Simulation summary

[DFT (PBE)] Sn3SiO8 in R-3, substitutional N on the O site (N_O) (next to 3 Sn), substitution level 1/16: net spin moment of the cell = 1 μB, largest spin moment on one atom = 0.612 μB
[DFT (PBE)] HfZrO4 in P-4m2, Cu substituting for Zr, 1 in 4: net spin moment of the cell = 3 μB, largest spin moment on one atom = 0.952 μB
[DFT (PBEsol)] TiSiC2 in P3m1, Nb substituting for Ti (site 3 of 3), 1 in 9 (remark: doubtful: the moment doesn't fit the electron count, so bands are partly filled on this k-mesh): net spin moment of the cell = 0.606 μB, largest spin moment on one atom = 0.069 μB
[DFT (PBEsol)] HgCdSTe in R3m, substitutional Bi on the Te site (Bi_Te), substitution level 1/7 (remark: doubtful): net spin moment of the cell = 0.245 μB, largest spin moment on one atom = 0.040 μB